Computed values

| formula | space group | system | functional | remark | result |
|---|---|---|---|---|---|
| InGaZnO4 | P2/m, no. 10 | lithium-on-zinc substitution complexed with a tin-on-indium substitution, cations ordered, In site, first shell of 6 O with mean distance 2.19 Å, m_tot = 2 μB at q = +2 and 1 μB at q = +1 | HISS | the pair isn't bound at some charges; such barriers missed their lab check, and real ones can be far lower | height of the crossing point above the initial-state minimum in the configuration coordinate diagram, hole capture at q = +1 0.13 eV |
| the aqueous cleavage of the Al-N bond of Al(OH)F(H2O)-NHAl(OH)2(H2O) (a cluster model of AlN) by OH⁻ | - | 3 further explicit waters, etchant at 1 mol/L, hydrolysis | r2SCAN-D4/SMD//B3LYP-D4 | this method missed its lab check; the change with temperature is unreliable; the metal has fewer neighbors than in many solids, so may react far more easily than its film; the metal may hold too few waters; ωB97M-V's barriers on metals are below measured ones; forms with a further bridge, which can be much lower, were left out | log10 of the pseudo-first-order Eyring rate constant per bond in s⁻¹ at 80 °C and 1 mol/L etchant 6.4 |
| subsurface interstitial H beneath the Mo/Si-terminated tetragonal MoSi2(110) surface | - | H in its lowest-energy position at depths up to 2.15 Å, 1.9 atoms nm⁻² | rev-vdW-DF2 | - | h_H above the clean-surface top atomic plane -0.70 Å; shortest H–Si distance 1.72 Å; shortest H–Mo distance 1.75 Å; QTAIM charge of H -0.60 e |
| RuSi | Pm-3m, no. 221 | tantalum diffusing by the vacancy mechanism, Si-site substitutional–vacancy pair, vacancy also on the Si site | RPBE on r2SCAN geometries | not checked against measurements; may not be converged with the cell's size | binding energy of the solute–vacancy pair (positive values mean binding) 0.36 eV |
| a-In-Zn-O (cation ratio In:Zn = 1:3) | - | O atom (bonded to 1 In and 3 Zn; 2.49 Å from the defect) at an O vacancy (charge +2; the missing O was bonded to 1 In and 3 Zn; nearest metals Zn at 2.3 Å, In at 2.3 Å, Zn at 2.6 Å, Zn at 2.7 Å and Zn at 2.7 Å) | r²SCAN | such values missed their lab check; a learned potential made the glass | nuclear quadrupole coupling constant C_Q of ¹⁷O -2.40 MHz; EFG asymmetry parameter η 0.20 |
| gas-phase protolysis Cu(P(CH3)3)Cp + HI → Cu(P(CH3)3)I + CpH | - | - | transition-state theory with Eckart tunneling on PBE0-D3(BJ)//ωB97X-D3(BJ) | the same calculation in ωB97M-V missed its lab check on rates | log₁₀ of the rate coefficient in cm³ molecule⁻¹ s⁻¹ at 100 °C in the high-pressure limit -13.1; log₁₀ of the rate coefficient in cm³ molecule⁻¹ s⁻¹ at 200 °C in the high-pressure limit -13.3; log₁₀ of the rate coefficient in cm³ molecule⁻¹ s⁻¹ at 300 °C in the high-pressure limit -13.4; log₁₀ of the rate coefficient in cm³ molecule⁻¹ s⁻¹ at 400 °C in the high-pressure limit -13.4 |
| BiScO3 perovskite | - | fully relaxed, R3c, pseudocubic setting, a ≤ b ≤ c | LDA | the same calculation in r2SCAN+rVV10 missed its lab check; the cell is polar, so this may be a frozen ferroelectric's response | soft-mode dielectric strength normalised to the sum over all polar phonons (E ∥ b) 0.25; fractional soft-mode contribution to ε_ion along c 0.25 |
| Si2H6 adsorbed on Si-terminated CoSi2(111) precovered with 4.0 (Cp) per nm² | - | 1.49 nm² cell | rev-vdW-DF2 | this method missed its lab check on clean surfaces; the layer has a lower arrangement that the search missed | energy of adsorption (negative = exothermic) -0.41 eV |
| hydroxyl-covered anatase TiO2(001) with a terminal OH density of 4.7 × 10¹⁴ cm⁻² | - | surface O atom (bonded to 2 Ti, and to Hf of the adsorbate; 1.3 Å below the adsorbate-free surface's top heavy atom; one of 2 alike) beside intact adsorbed HfBr4, adsorbate coverage of 0.78 per nm² | r2SCAN+rVV10 | the real surface's full reconstruction is left out | min. O-Ti bond distance 1.85 Å; O-Ti bond length (max) 2.04 Å; O–Hf(ads) bond length 2.08 Å |
| α-cristobalite SiO2(101) with 4.9 single silanols per nm² | - | band of the bend of OH bonded to Hf and Si (the lower in wavenumber of 2 such; one mode per cell) at the reacting site before the step Hf-O-H* + TiCl4 → Hf-O-TiCl3* + HCl (earlier: HfCl4 binds at O-H and loses Cl as HCl, then H2O replaces the grafted group's Cl with OH, releasing HCl (three times)), 1.6 nm² cell | r2SCAN+rVV10 | such values missed their lab check in r2SCAN+rVV10; less sure, as it couples to atoms that were held | harmonic vibrational wavenumber ν̃ 521 1/cm |
| an intermediate of the gas-phase ligand exchange Mo(CH2CHCH2)4 + AlCl3 → Mo(CH2CHCH2)3Cl + Al(CH2CHCH2)Cl2 | - | singlet, with both the old and the new bonds | ωB97X-D3(BJ) | - | entropy relative to the separated reactants at 298 K and 1 bar -153.8 J/(mol K); q_Hirshfeld (first reactant fragment) 0.29 e |
| BN | F-43m | Zr on B's site, neutral, 1 unpaired electron, 1e20 defects/cm³ | PBEsol (partly with r2SCAN force constants) + T-matrix and Boltzmann transport | the same calculation in r2SCAN missed its lab check; leaves out scattering by the defect's spin or reorientation; from a small supercell, whose images affect the defect strongly; the force constants are rough; sensitive to a small gap between the defect's levels | relative decrease in lattice thermal conductivity κL at 300 K 70 %; increase in thermal resistivity at 300 K 2.7 m K/kW |
| substitutional Ti on the Al sublattice at the Σ7 (321)/[-111] STGB in CsCl-type RuAl | - | one solute per 1.00 nm² of boundary area | RPBE | not checked against measurements | Rice-Wang change in work of separation per solute atom, solute at its most stable site on either fracture surface (negative if embrittling) -0.08 eV |
| the second intermediate in the aqueous cleavage of the Si-Ge bond of SiH3-GeH3 (a cluster model of SiGe) by OH⁻ with N(CH3)4⁺ | - | 3 further explicit waters, etchant at 1 mol/L, its parts already together, associative path; at this point: with the bond broken and a new group on the center | ωB97M-V/SMD//B3LYP-D4 | - | net atomic charge of the silicon centre from intrinsic atomic orbitals 1.03 e; q_IAO(leaving Ge) -0.43 e; Si-O WBO (newly formed bond) 0.76 |
| ZrCl4 adsorbed on the clean GaSb(110) surface | - | intact molecule, surface coverage 0.63 nm^-2 | HSE06-D3//r2SCAN+rVV10 | the same calculation in r2SCAN+rVV10 missed its lab check | adsorption energy, defined as E(adsorbate/surface) − E(surface) − E(free adsorbate) -1.42 eV |
| AlN | - | selenium-on-nitrogen substitution, charge 0, spin 1/2, about Cs symmetry, nucleus: Se with 4 Al at 2.28 to 2.36 Å, part of the defect, 2.36 Å from the atom with the most spin | HSE | the isotropic part lacks core polarization; in a test radical the isotropic part was over 25% off the all-electron value | selenium-77 isotropic hfcc -3.77 MHz; uniaxial hyperfine parameter (A∥ − A_iso)/2 of selenium-77 0.31 MHz |
| a-Ga-Zn-O (cation ratio Ga:Zn = 1:5) | - | O vacancy holding one H (charge -1; with two electrons trapped on metals) | r²SCAN | not checked against measurements; a learned potential made the glass; without the cell's charged background, about 0.2 eV higher per unit of positive charge; with the core hole its sign may differ; some sites may ionize in a larger cell; some sites aren't minima in HSE06; most sites are probably less stable than at charge +1 | initial-state O 1s BE shift (avg. over O within 4 Å of the defect vs. same atoms without it, avg. of 25 sites) -0.11 eV; initial-state O 1s BE shift (avg. over O within 4 Å of the defect vs. same atoms without it, min. of 25 sites) -0.33 eV; initial-state O 1s binding energy shift (averaged over O atoms within 4 Å of the defect, relative to the same atoms in the defect-free structure, maximum of 25 sites) 0.10 eV |
| the transition state of the gas-phase ligand exchange InCl3 + Si(CH3)3(N(CH3)2) → In(N(CH3)2)Cl2 + SiCl(CH3)3 | - | singlet path | ωB97X-D3(BJ) | - | magnitude of ν_imag 119 1/cm; q_Hirshfeld (first reactant fragment) -0.06 e |
| β-Si3N4 | - | boron-on-silicon substitution, charge state 0, 1 unpaired electron, defect density 1e20 cm⁻³, isotropic average | HSE06 (partly with r2SCAN force constants) + T-matrix and Boltzmann transport | the same calculation in r2SCAN missed its lab check; leaves out scattering by the defect's spin or reorientation; this method makes the pure crystal's conductivity far too high; a defect's relative effect may be much too large | relative decrease in lattice thermal conductivity κL at 300 K 27 % |
| F/Ru(10-10) with 6.5 F atoms nm⁻² adsorbed on the originally clean surface | - | removal of one surface atom as RuF4(g), simulation cell with a 0.92 nm² cross-section parallel to the surface | rev-vdW-DF2//r2SCAN+rVV10 | not checked against measurements; an upper bound; its electronic state is in doubt; r2SCAN+rVV10's magnetism here may be an artefact | E_removal (easiest site found, any ligands from the surface) 6.90 eV |
| bare monoclinic ZrO2(-111) | - | C atom (bonded to 2 O, and to O and Zr of the surface) of intact adsorbed CO2, coverage 0.75 per nm² | r2SCAN ΔSCF on r2SCAN+rVV10 geometries | not checked against measurements | C 1s binding-energy shift excluding final-state relaxation, relative to C coordinated to 2 O in gaseous CO2 -0.09 eV |
| amorphous oxide with a metal composition of In:Ga:Zn = 1:3:2 | - | O atom (bonded to 1 In, 1 Ga and 2 Zn; 3.57 Å from the defect) at an O vacancy holding one H (charge -1; as H on metal; the missing O was bonded to 2 Ga and 1 Zn; nearest metals Ga at 1.6 Å, Zn at 1.7 Å, Ga at 1.9 Å, Ga at 2.9 Å and Zn at 3.4 Å) | r²SCAN | not checked against measurements; a learned potential made the glass; it may ionize in a larger cell; metals trap two of the electrons, and in HSE06 such forms are almost never as stable as charge +1; without the cell's charged background, about 0.2 eV higher per unit of positive charge; with the core hole its sign may differ | O 1s binding energy shift without final-state effects, relative to the O average in the defect-free film 0.16 eV; initial-state ΔBE(O 1s) vs. the same atom without the defect -0.04 eV |
| amorphous oxide with a metal composition of In:Ga:Zn = 2:1:3 | - | O atom (bonded to 3 In and 1 Zn; 3.86 Å from the defect) at an O vacancy (charge 0; the missing O was bonded to 2 In and 2 Zn; nearest metals In at 1.3 Å, Zn at 2.1 Å, In at 2.4 Å, Zn at 3.1 Å and Zn at 3.1 Å) | LAK on r2SCAN geometries | such values missed their lab check; a learned potential made the glass | nuclear quadrupole coupling constant C_Q of ¹⁷O 3.27 MHz |
| hexafluoroacetylacetone (enol) adsorbed on a free monolayer of WS2 | - | intact molecule, surface coverage 0.72 nm^-2 | ωB97M-V//r2SCAN+rVV10 | not checked against measurements | adsorption energy, defined as E(adsorbate/surface) − E(surface) − E(free adsorbate) -0.66 eV |
| bare β-Mo2N(001) | - | ordered monolayer of the amine C8H19N (R-NH2 → RNH2*, R = octyl), molecular coverage 3.69 nm⁻², 2 per periodic cell | r2SCAN+rVV10 on rev-vdW-DF2 geometries | not checked against measurements; r2SCAN+rVV10's magnetism here may be an artefact | Φ_bare 3.80 eV |
| Si | - | arsenic on a lattice site complexed with interstitial chlorine, N↑ − N↓ equivalent to 0 μB at q = +2 and 1 μB at q = +1 | HSE | one charge is never the lowest (negative U); the pair isn't bound at some charges; such values missed their lab check | lattice relaxation energy in charge state +2, starting from the relaxed structure of charge state +1 0.27 eV; SHR in charge state +2, from the geometry of charge state +1 10; effective phonon frequency ħΩ for charge state +2 in the +2/+1 configuration coordinate diagram 26 meV; lattice relaxation energy in charge state +1, starting from the relaxed structure of charge state +2 0.16 eV; SHR in charge state +1, from the geometry of charge state +2 8.5; effective phonon frequency ħΩ for charge state +1 in the +2/+1 configuration coordinate diagram 19 meV |
| slab model of the orthorhombic Pca21 Hf0.5Zr0.5O2 (101) surface (free-standing, 12 cation layers) | - | P along c, Hf and Zr ordered on alternate planes, 1×2 in-plane supercell, transfer of 1 O²⁻ per 74 Å² from the negative side to the positive side | r2SCAN+rVV10 | not checked against measurements; the k-mesh can miss a band edge | electron affinity (EA) based on the bulk conduction band edge, on the face with positive polarisation charge 2.41 eV |
| IrAl3 | P63/mmc | Na3As-type structure, in shear on (0001) along [-12-10], other stresses relaxed | r²SCAN | past the first instability in r2SCAN | strain energy at 21% shear strain 113.2 meV/atom; strain energy at 24.5% shear strain 146.2 meV/atom; strain energy at 28% shear strain 180.4 meV/atom; strain energy at 31.5% shear strain 214.5 meV/atom; strain energy at 35% shear strain 245.2 meV/atom |
| initially bare Al(110), then modified (added F: 8.9 per nm²) | - | recoil ejection of F from the surface, kick along the outward normal to the F atom, which has 1 F-Al bond to the surface and is outermost, 0.90 nm² cell at 0 K | RPBE on r2SCAN geometries | the same calculation in r2SCAN missed its lab check on differences between elements' cohesive energies | rigid dissociation energy for loss of neutral F (no atoms relaxed) 6.82 eV |
| β-ZrF4(100) slab | - | top Zr atom (originally bonded to 6 F) carrying 3 CH3COO (the surface has 3 F fewer), simulation cell with a 1.54 nm² cross-section parallel to the surface | r2SCAN+rVV10 | - | Bader net atomic charge (NAC) of Zr 2.89 e; combined Bader charge of the ligands -1.90 e; outward atomic displacement of Zr 0.05 Å; length of the shortest bond between Zr and a surface atom 2.08 Å; residual coordination number of the Zr atom to the surface 5 |
| α-Al2O3 | R-3c, no. 167 | zinc-on-aluminum substitution complexed with a vacant aluminum site, lowest-energy configuration for each charge state | r²SCAN | the spin is unsure; the supercell may bias an open shell's anisotropy; not checked against measurements | minimum principal component of the elastic dipole tensor, charge state -1, Fermi level at the valence band maximum (positive for expansion) 6.4 eV; second-largest principal value of the elastic dipole tensor Pij at q = -1 with the Fermi level at the valence band edge (positive sign for expansion) 14.4 eV; most positive principal value of the elastic dipole tensor for charge state -1, Fermi level pinned at the VBM (positive for an expansive defect) 15.8 eV |
| V_C near the nitrided SiO2/4H-SiC interface on the polar faces | - | 5.8 Å into the 4H-SiC from interface 2, the C face, (000-1), of 4H-SiC against nitrided SiO2, at a site bonded to 4 Si | HSE | one site in one model | total spin magnetization in charge state +1 1 Bohr magnetons; shortest Si-Si distance across the vacancy in charge state +1 2.94 Å; max. Hirshfeld spin per atom (Si, q = +1) 0.19 Bohr magnetons |